Calculated properties

Compound & Symmetry & Case & Functional & Remark & Result \\
\hline
Ca2PtAu & Amm2 & +2.4% uniaxial strain along [100] & HSE06 & doubtful & energy relative to the unstrained cell 2.770 meV/atom \\
triclinic Nb$_3$VO$_{10}$ & P1, no. 1 & (001) plane strained biaxially by +1.6% & r2SCAN & - & energy relative to the unstrained cell 3.513 meV/atom; mean in-plane stress, positive in tension 3.307 GPa \\
orthorhombic tridymite (silica) & C222$_1$, no. 20 & +1.8% shear deformation between [001] and [100] & non-SCC DFTB (tight binding) & - & energy relative to the unstrained cell 0.385 meV/atom; shear stress 0.490 GPa \\
CaV2O6 & C2/m & -1.2% biaxial strain in the (001) plane & r2SCAN & - & energy relative to the unstrained cell 1.464 meV/atom; mean in-plane stress, positive in tension -1.178 GPa \\
cubic niobium-tin & - & (110) plane strained biaxially by -1% & PET-OMat-S (machine-learned potential) & - & energy relative to the unstrained cell 1.692 meV/atom; mean in-plane stress, positive in tension -1.594 GPa \\
rhombohedral Ir$_3$Te$_4$ & R-3m, no. 166 & (11-20) plane strained biaxially by +0.8% & PET-OMat-S (machine-learned potential) & - & energy relative to the unstrained cell 0.759 meV/atom; mean in-plane stress, positive in tension 0.591 GPa \\
orthorhombic GaAl$_2$PAs$_2$ & Imm2, no. 44 & biaxially strained by -3% in the (100) plane, cell otherwise fixed & r2SCAN & - & energy relative to the unstrained cell 26.31 meV/atom; mean in-plane stress, positive in tension -6.720 GPa \\
tetragonal Fe$_7$Co$_3$PdNi$_3$ & P4mm, no. 99 & +5.4% shear deformation between [001] and [100] & SevenNet-0 (machine-learned potential) & - & energy relative to the unstrained cell 7.191 meV/atom; shear stress 3.730 GPa \\
2H-ScCuO$_2$ & P6$_3$/mmc, no. 194 & under uniaxial strain of +1.5% in the [0001] direction & PBEsol & - & energy relative to the unstrained cell 2.648 meV/atom; uniaxial stress, positive in tension 4.633 GPa \\
Bi4SSeTe4 & R3m & +1% uniaxial strain along [11-20] & rev-vdW-DF2 & - & energy relative to the unstrained cell 0.506 meV/atom; uniaxial stress, positive in tension 0.511 GPa \\
monoclinic Cu$_4$AlGa$_2$BS$_8$ & C2, no. 5 & (001) plane strained biaxially by -1% & PBEsol & - & energy relative to the unstrained cell 1.962 meV/atom; mean in-plane stress, positive in tension -1.780 GPa \\
hexagonal AuNiSn & P-62m, no. 189 & (11-20) plane strained biaxially by -0.8% & PET-OMAD-S (machine-learned potential) & - & energy relative to the unstrained cell 0.548 meV/atom; mean in-plane stress, positive in tension -0.721 GPa \\
orthorhombic Li$_2$HgGeS$_2$Se$_2$ & Fmm2, no. 42 & (001) plane strained biaxially by +1% & PBEsol & - & energy relative to the unstrained cell 0.775 meV/atom; mean in-plane stress, positive in tension 0.546 GPa \\
TaMoRu2Ni2Si6 & Cm & +1% uniaxial strain along [001] & PET-OMAD-S (machine-learned potential) & - & energy relative to the unstrained cell 0.504 meV/atom; uniaxial stress, positive in tension 1.064 GPa \\
tetragonal Ba$_3$Bi$_2$O$_7$ & I4/mmm, no. 139 & biaxially strained by +3% in the (001) plane, cell otherwise fixed & MACE-MPA-0 (machine-learned potential) & - & energy relative to the unstrained cell 20.53 meV/atom; mean in-plane stress, positive in tension 5.552 GPa \\
β-molybdenum disilicide & P6$_2$22, no. 180 & under uniaxial strain of +1.5% in the [0001] direction & PBEsol & - & energy relative to the unstrained cell 3.310 meV/atom; uniaxial stress, positive in tension 5.309 GPa \\
Pb4Sn2Se5Te & P3m1 & +1.2% shear strain between [1-100] and [11-20] & LDA & - & energy relative to the unstrained cell 0.451 meV/atom; shear stress 0.422 GPa \\
orthorhombic Al$_4$CO$_4$ (aluminum tetraoxycarbide) & Cmc2$_1$, no. 36 & (001) plane strained biaxially by +1% & LAK & - & energy relative to the unstrained cell 1.919 meV/atom; mean in-plane stress, positive in tension 2.605 GPa \\
trigonal In$_3$GaPAs$_3$ & P3m1, no. 156 & biaxially strained by +1.5% in the (0001) plane, cell otherwise fixed & MACE-MPA-0+D3(BJ) (machine-learned potential) & - & energy relative to the unstrained cell 5.200 meV/atom; mean in-plane stress, positive in tension 2.017 GPa \\
hexagonal TiFe$_6$Ge$_4$Si$_2$ & P6/mmm, no. 191 & under uniaxial strain of +3% in the [1-100] direction & PET-OMat-S (machine-learned potential) & - & energy relative to the unstrained cell 5.930 meV/atom; uniaxial stress, positive in tension 5.149 GPa \\
trigonal Sn$_3$S$_3$Se$_2$Te & P3m1, no. 156 & (0001) plane strained biaxially by -1.6% & r2SCAN+D3(BJ) & - & energy relative to the unstrained cell 5.844 meV/atom; mean in-plane stress, positive in tension -2.251 GPa \\
MgLa2CrO6 & R-3 & +1.6% biaxial strain in the (0001) plane & MACE-MPA-0 (machine-learned potential) & - & energy relative to the unstrained cell 6.141 meV/atom; mean in-plane stress, positive in tension 4.984 GPa \\
tetragonal LaAg$_2$O$_4$ & I4$_1$/a, no. 88 & biaxially strained by +1.5% in the (001) plane, cell otherwise fixed & r2SCAN & - & energy relative to the unstrained cell 4.476 meV/atom; mean in-plane stress, positive in tension 3.749 GPa \\
monoclinic Ba$_2$Bi$_2$O$_7$ & C2/m, no. 12 & biaxially strained by -3.6% in the (010) plane, cell otherwise fixed & PET-MAD-S 1.6 (machine-learned potential) & - & energy relative to the unstrained cell 23.00 meV/atom; mean in-plane stress, positive in tension -5.149 GPa \\